{"formula": "Pt2ZnO6", "sg": "#162", "xc": "DFT-r2SCAN", "400–700 nm absorption cross section per volume of a sphere in water in the small-particle limit [μm²/μm³]": 7.1, "700–1350 nm absorption cross section per volume of a sphere in water in the small-particle limit [μm²/μm³]": 11}
{"formula": "Na4PoSe", "sg": "#123", "xc": "r2SCAN+rVV10", "formation enthalpy [eV atom⁻¹]": -1.1}
{"formula": "Ba5P4", "sg": "#62", "xc": "r2SCAN+rVV10", "bulk modulus [GPa]": 37}
{"formula": "Sn2GaTa5", "sg": "#140", "xc": "DFT-r2SCAN", "400–700 nm absorption cross section per volume of a sphere in water in the small-particle limit [μm²/μm³]": 13, "700–1350 nm absorption cross section per volume of a sphere in water in the small-particle limit [μm²/μm³]": 4.8}